Simulation summary

The Al-Sc pair (Al_Ga–Sc_Ga) in wurtzite GaN (charge 0, atom: N with 1 Al at 1.88 Å, 2 Ga at 1.94 Å and 1 Sc at 2.07 Å, 1.9 Å from the defect) was studied in PBEsol ΔSCF on r2SCAN geometries (remark: such values missed their lab check), where its core-level N 1s binding-energy shift (relative to the perfect crystal) equals -0.50 eV.
Within LAK with a full core hole on r2SCAN geometries, an O atom (neighbours Ga at 1.82 Å (which has 4 O), Ga at 1.83 Å (4 O), Zn at 1.93 Å (4 O)) in amorphous gallium-zinc oxide (1:1 Ga:Zn) (defect-free, quenched sample 5, 1 eV broadening, energy scale calibrated to ZnO's measured peak) (remark: not checked against measurements; a learned potential made the glass) is found to have a peak cross-section of the O K-edge absorption (1st of 2 peaks) of 1.20 Mb and a peak cross-section of the O K-edge absorption (2nd of 2 peaks) of 1.08 Mb.
Within DD-PBE0 on HSE06 geometries, the C-Ge pair (C_O–Ge_Zr) in baddeleyite (ZrO₂) (charge +1, spin 1/2, on the O site with 4 Zr at a mean 2.21 Å, about C1 symmetry, nucleus: O with 3 Zr at 2.01 to 2.16 Å, 3.11 Å from the atom with the most spin) (remark: this charge is never the stable one; the sign means little, as η is near 1) is found to have a quadrupole coupling eQVzz/h of ¹⁷O of 0.45 MHz.
Within LDA on r2SCAN+rVV10 geometries, the Mo(110)/wz-Al₀.₇₅Y₀.₂₅N(0001)/Mo(110) heterostructure under short-circuit conditions (8 cation planes thick, ordered alloy with zigzag chains of the rarer cation, bcc Mo strained to fit the film, single domain) (remark: the same calculation in HSE06 missed its lab check; the electrode is strained by up to 5.1%; an interface reacted) is found to have an electron barrier (interface that the polarization points away from) of 0.62 eV, an electron barrier (interface that the polarization points toward) of 1.29 eV, a hole barrier (interface that the polarization points away from) of 2.17 eV and a hole barrier (interface that the polarization points toward) of 1.50 eV.
Within r2SCAN+rVV10, non-polar orthorhombic Hf₀.₅Zr₀.₅O₂ (space group Pbcn) doped with 12.5 cat.% Ti (clamped to the polar phase's (001) plane at -2% biaxial strain, in its own lowest orientation, one quasi-random Hf14Zr14Ti4O64 cell) (remark: not checked against measurements) is found to have a shortest edge of the pseudocubic cell of 4.896 Å, a middle edge of the pseudocubic cell of 5.131 Å and a longest edge of the pseudocubic cell of 5.656 Å.
A Zn atom (bonded to 4 O at 1.94 to 2.04 Å) (the higher in coupling of 2 such) in amorphous gallium-zinc oxide (1:5 Ga:Zn) (defect-free, quenched sample 6) was studied in LAK on r2SCAN geometries (remark: such values missed their lab check; a learned potential made the glass), where its quadrupole coupling C_Q of ⁶⁷Zn equals 16.5 MHz.
Within r2SCAN, Cu substituting for Ga (Cu_Ga) in 3C-GaP (charge -2, atom: P with 1 Cu at 2.27 Å and 3 Ga at 2.32 Å, 2.3 Å from the defect) is found to have a Bader charge of P (ground state) of -0.72 e and a change in the Bader charge of P (from the perfect crystal) of 0.08 e.
Within rev-vdW-DF2, the band of the C-H stretch of CH bonded to two C and Ru (the higher in wavenumber of 2 such; 2 modes per cell) at the reacting site after the step Ru(chd)(CO)3 → Ru(chd)(CO)2* + CO (chd = 1,3-cyclohexadiene) on (0001)-oriented β-Si₃N₄ with 6.0 NH₂ and 6.0 NH surface species per nm² (1.5 nm² cell) (remark: the product may have lower forms) is found to have a mean length of the stretching bonds of 1.093 Å.
Within HSE06, the Sc-Ti pair (Sc_Hf–Ti_Hf) in ordered Hf₀.₅Zr₀.₅O₂ [Pc, No. 7] (polar orthorhombic phase, Hf and Zr in alternate (001) planes, charge 0, spin 1/2, about C1 symmetry, nucleus: O with 1 Ti at 1.86 Å, 1 Zr at 2.26 Å and 1 Hf at 2.41 Å, 2.4 Å from the atom with the most spin) (remark: a lower, rearranged state exists) is found to have an isotropic ¹⁷O hyperfine coupling a of -26.0 MHz, an axial ¹⁷O hyperfine coupling b (A∥ = a + 2b) of -27.1 MHz, a net spin on the atom (in its Voronoi cell) of 0.164 electrons, a net s spin on the atom (in its PAW sphere) of 0.004 electrons and a net p spin on the atom (in its PAW sphere) of 0.145 electrons.
Zr on Hf's site next to a vacancy of O in HfO2 [Pca21] (charge +1, spin 1/2, on the O site with 3 Hf at a mean 2.10 Å, about C1 symmetry, nucleus: Zr with 6 O at 2.11 to 2.21 Å, part of the defect and with the most spin) was studied in HSE06 (remark: the electron may be partly the host's own), where its net f spin on the atom (in its PAW sphere) equals 0.001 electrons.
Within rev-vdW-DF2, N adsorbed as a single atom on Rh(111) carrying 2.5 CH3C(NCH3)2 fragments/nm² (1.57 nm² cell, Me-amd: N,N'-dimethylacetamidinate) is found to have a shortest bond from adsorbate N to surface Rh of 1.91 Å.
the gas-phase dipolar dissociation e⁻ + NbCl₅(thf) → NbCl₅⁻ + THF⁺ + e⁻ (thf: tetrahydrofuran) was studied in PBE0-D3(BJ)//ωB97X-D3(BJ) (remark: not checked against measurements), where its thermochemical threshold energy at 0 K equals 6.82 eV.
(Y, Ta) co-doped BaZrO₃ perovskite (1 Y and 1 Ta on Zr sites per 8 f.u.) (lowest arrangement found, stress-free, space group P4/m, pseudocubic axes a ≤ b ≤ c) was studied in PBEsol (remark: the same calculation in PBEsol on the r2SCAN+rVV10 structure missed its lab check), where its optical permittivity along a equals 4.88, its optical permittivity along b equals 4.88 and its optical permittivity along c equals 4.94.
The reaction HF(g) → F(surface) + 1/2 H2(g) on Au(111) slab, initially bare, with F surface coverage of 27.5 atoms per square nanometre (0.87 nm² cell) was studied in rev-vdW-DF2//r2SCAN+rVV10 (remark: r2SCAN+rVV10 missed its lab check; a rebuilt layer, which a real surface needn't reach), where its mean reaction energy (from zero up to this coverage) equals 1.20 eV.
Within r2SCAN with semicore states, an O atom (bonded to 1 Ga and 2 Zn at 1.79 to 1.94 Å) in amorphous In-Ga-Zn-O (In:Ga:Zn = 1:3:6) (defect-free, quenched sample 6) (remark: such values missed their lab check; a learned potential made the glass) is found to have a quadrupole coupling C_Q of ¹⁷O of -4.17 MHz.
Within r2SCAN+rVV10 on r2SCAN geometries, an extra Ni atom in amorphous Zn2SiO4 (charge +2, Fermi level at mid-gap, mean over cells' lowest sites) (remark: not checked against measurements; a learned potential made the glass) is found to have a solution energy (against bulk Ni) of -0.24 eV and a solution energy (against a free Ni atom) of -5.09 eV.
An O atom (neighbours Zn at 1.90 Å (which has 4 O), Ga at 1.96 Å (6 O), In at 2.09 Å (6 O)) in low-density amorphous structure of InGaZnO₄ at 5.53 grams per cubic centimetre (defect-free, quenched sample 7, 1 eV broadening, energy scale calibrated to ZnO's measured peak) was studied in LAK with a full core hole on r2SCAN geometries (remark: such values missed their lab check; a learned potential made the glass), where its onset of the O K-edge absorption (where the cross-section reaches 0.25 Mb) equals 531.37 eV, its centroid of the O K-edge absorption (over 528 to 548 eV) equals 538.72 eV, its peak energy of the O K-edge absorption (1st of 5 peaks) equals 533.6 eV, its peak energy of the O K-edge absorption (2nd of 5 peaks) equals 536.9 eV, its peak energy of the O K-edge absorption (3rd of 5 peaks) equals 539.2 eV and its peak energy of the O K-edge absorption (4th of 5 peaks) equals 541.4 eV.
An O atom (bonded to 2 In and 1 Ga; 2.51 Å from the defect) at interstitial H (charge +1; as a hydroxyl; nearest metals Ga at 2.4 Å, Ga at 2.7 Å, Ga at 2.7 Å, Ga at 3.4 Å and In at 3.5 Å) in amorphous In-Ga-Zn-O (In:Ga:Zn = 2:3:1) was studied in r2SCAN (remark: not checked against measurements; a learned potential made the glass; without the cell's charged background, about 0.2 eV higher per unit of positive charge; with the core hole its sign may differ), where its initial-state O 1s binding-energy shift (relative to its element's mean in the defect-free film) equals 0.10 eV and its initial-state O 1s binding-energy shift (relative to the same atom without the defect) equals 0.33 eV.
Within HSE06 on r2SCAN geometries, InAlP₂ in the P-4m2 structure with 12.5% Mg occupancy of the Al sublattice (1.4×10²¹ cm⁻³) (ordered alloy, periodic array of neutral dopants, at the undoped r2SCAN lattice, no spin-orbit coupling) (remark: this method missed its lab check) is found to have an optical effective mass (undoped host with as many holes in rigid bands) of 0.667 m_e and a unscreened plasma energy (undoped host with as many holes in rigid bands) of 1.68 eV.
Within r2SCAN+rVV10//rev-vdW-DF2, the reaction SiH2I2* → SiH2I* + I* on Si-terminated TaSi2(10-12) precovered with 7.9 CH3O per nm² (1.53 nm² cell) (remark: the same calculation in rev-vdW-DF2 missed its lab check on clean surfaces' barriers; the layer has a lower arrangement that the search missed; the surface itself rearranges; counts from the reactant's rearranged layer; the top may be too high, as its layer is in a higher form than the reactant's; the search may have missed a lower arrangement of the layer; may include a further rebuilding of the surface; the barrier may be far too high, as the top wasn't joined to the reactant; no saddle, as the path falls straight to the products; further bonds break past the saddle) is found to have an energy of the proposed path's top relative to the gas-phase reactant of 0.86 eV.
Intact adsorbed CO on bare, unpassivated amorphous Al₂O₃ (coverage 0.90 per nm²) was studied in r2SCAN on r2SCAN+rVV10 geometries (remark: one small patch, and a learned potential made the glass), where its shift of the vacuum level by the adsorbate (relative to the adsorbate-free surface) equals -0.52 eV.
Within HSE06 on r2SCAN geometries, a Ga atom (bonded to 4 O; 3.45 Å from the defect) at an O vacancy holding one H (charge +1; as H on metal; the missing O was bonded to 2 In and 2 Ga; nearest metals Ga at 2.1 Å, In at 2.2 Å, Ga at 2.4 Å, In at 2.9 Å and In at 3.4 Å) in amorphous indium-gallium oxide (1:1 In:Ga) (remark: such values missed their lab check; a learned potential made the glass; the structure isn't a minimum in HSE06) is found to have a quadrupole coupling C_Q of ⁷¹Ga of -21.2 MHz.
Within HSE06, a near-interface V_Si at SiO₂/relaxed Si₀.₂₅Ge₀.₇₅(001) (2.4 Å into the Si0.25Ge0.75 from interface 1, at a site bonded to 2 Ge + 2 Si) (remark: one site in one model; includes a wider rearrangement of the stack; this method missed its lab check; includes rebonding) is found to have a vertical level above valence band of Si0.25Ge0.75 (charge 0 to -1) of 0.89 eV, a relaxation energy after the vertical transition (charge 0 to -1) of 0.63 eV, a vertical level above valence band of Si0.25Ge0.75 (charge -1 to 0) of -0.03 eV, a relaxation energy after the vertical transition (charge -1 to 0) of 0.30 eV and a mass-weighted displacement ΔQ between the charge states (0/-1) of 19.6 amu^½ Å.
A recoiling As atom in InGaAs2 (CuAu-ordered zinc blende structure, bonded to 2 Ga and 2 In, 144-atom cell at 0 K, kicked along [0.53 -1 -0.79], 57° from pointing at a bonded neighbour, on a line that passes 1.5 Å from the In atom 4.7 Å ahead, one trajectory after a recoil of 11.9 eV) was studied in r2SCAN molecular dynamics, where its distance of the struck atom from its site (at 62.29 fs) equals 2.82 Å, its distance of the struck atom from its site (at 92.08 fs) equals 3.56 Å, its distance of the struck atom from its site (at 135.87 fs) equals 4.29 Å, its distance of the struck atom from its site (at 203.37 fs) equals 4.90 Å, its distance of the struck atom from its site (at 300.87 fs) equals 5.75 Å and its distance of the struck atom from its site (at 450.87 fs) equals 5.77 Å.
Within PBEsol, the tetragonal (P42/nmc) phase of Hf₀.₂₅Zr₀.₇₅O₂ doped with Sr on 6.25% of cation sites, with 3.12% of the O sites vacant for charge compensation (stress-free, one quasi-random Zr23Hf7Sr2O62 cell) (remark: not checked against measurements; the tetragonal cell is distorted, and is tetragonal only on average; nearer to cubic than to tetragonal) is found to have a shortest edge of the pseudocubic cell of 5.115 Å, a middle edge of the pseudocubic cell of 5.124 Å and a longest edge of the pseudocubic cell of 5.140 Å.
Ni(Me-amd)2 adsorbed on Ni/Si-terminated NiSi(111) precovered with 3.9 CH3 per nm² (1.54 nm² cell, Me-amd: N,N'-dimethylacetamidinate) was studied in rev-vdW-DF2 (remark: the layer rearranges into a higher form than its reference, and a lower one may exist), where its shortest bond from adsorbate Ni to surface Si equals 2.18 Å, its shortest bond from adsorbate Ni to surface Ni equals 2.66 Å, its shortest bond from adsorbate N to surface Si equals 1.82 Å, its longest Ni-N bond length within the adsorbate equals 1.98 Å, its longest C-N bond length within the adsorbate equals 1.47 Å and its longest C-C bond length within the adsorbate equals 1.51 Å.
An O atom (bonded to 2 In and 2 Zn at 1.97 to 2.23 Å) in amorphous indium-zinc oxide (2:1 In:Zn) (defect-free, quenched sample 3) was studied in r2SCAN with semicore states (remark: such values missed their lab check; a learned potential made the glass), where its quadrupole coupling C_Q of ¹⁷O equals -0.75 MHz.
Within LDA, a bilayer of HfSSe (S-Hf-Se from the bottom) sliding from AbC AbC to AbC BcA stacking (sites lettered from the bottom, anions in capitals) (remark: not checked against measurements) is found to have a lattice constant (fixed at the lone layer's) of 3.618 Å, a change in the electrostatic potential step (vacuum above minus below) of -64.1 mV, a switchable 2D polarization (half the magnitude of the change in the vertical dipole per area) of 0.284 pC/m, a sliding barrier (out of AbC AbC stacking) of 39.72 meV per unit cell, a sliding barrier per area (out of AbC AbC stacking) of 3.503 meV/Å² and a sliding barrier (out of AbC BcA stacking) of 1.20 meV per unit cell.
The etch step *OH + *OH → *O + H2O(g) (H2O forming from OH and a neighbouring OH; once the site has reacted with 2 HCl) on clean TiO₂(110) (rutile) (1.15 nm² cell) was studied in transition-state theory on r2SCAN+rVV10 (remark: not checked against measurements; sensitive to the slab's thickness; the initial surface may have a lower form; the products lie above the transition state), where its log10 of the rate constant of crossing the barrier in s⁻¹ (25 °C) equals -10.1, its log10 of the rate constant of crossing the barrier in s⁻¹ (250 °C) equals -0.1 and its log10 of the rate constant of crossing the barrier in s⁻¹ (600 °C) equals 5.1.
Ta substituting for Al at the Σ3 (111)[1-10] symmetric tilt grain boundary in CsCl-type NiAl (1.76 solute atoms per nm²) was studied in RPBE (remark: not checked against measurements), where its segregation energy from the same sort of site in bulk NiAl (negative if bound) (most stable site) equals -0.59 eV.
P21/c ZrO₂ with 3.12% of the cations replaced by Zn and 3.12% by W (stress-free, one quasi-random Zr30ZnWO64 cell) was studied in HSE06 on r2SCAN+rVV10 geometries (remark: not checked against measurements), where its highest filled level relative to the polar Pca21 phase's (aligned at the anions) equals -0.02 eV and its lowest empty level relative to the polar Pca21 phase's (aligned at the anions) equals -0.10 eV.
Within G0W0@ωB97X-D3(BJ)//ωB97X-D3(BJ), gaseous Se(NHMe)(NEtMe) (name: (ethylmethylamido)(methylamido)selenium) is found to have a binding energy of occupied level 1 (counted from the highest, with levels of like energy grouped) of 8.4 eV, a binding energy of occupied level 2 (counted from the highest, with levels of like energy grouped) of 8.7 eV, a binding energy of occupied level 3 (counted from the highest, with levels of like energy grouped) of 9.8 eV, a binding energy of occupied level 4 (counted from the highest, with levels of like energy grouped) of 11.5 eV, a binding energy of occupied level 5 (counted from the highest, with levels of like energy grouped) of 12.7 eV and a binding energy of occupied level 6 (counted from the highest, with levels of like energy grouped) of 13.1 eV.